Simulation summary

LaInO3 [P63/mmc], electrons / r²SCAN with spin–orbit coupling / Seebeck coefficient at 900 K and a carrier concentration of 1e+18 cm⁻³: -524 μV K⁻¹ / Seebeck coefficient at 900 K and a carrier concentration of 1e+19 cm⁻³: -328 μV K⁻¹ / Seebeck coefficient at 900 K and a carrier concentration of 1e+20 cm⁻³: -148 μV K⁻¹